Computed values

## NiAu (space group R3̄m)
r2SCAN results
remark: doubtful
V/N: 14.3 Å3/atom

## Ca₂MgAg₄In₃ (space group P4̄m2)
PET-MAD-S 1.6 (machine-learned potential) results
V/N: 23.6 Å3/atom

## InAl₃P₃As (space group P3m1)
GFN1-xTB (tight binding) results
V/N: 22.7 Å3/atom

## SrPd₂AsP₃ (space group Imm2), (010)-plane biaxial strain: +1.6%
LDA results
V/N: 20.0 Å3/atom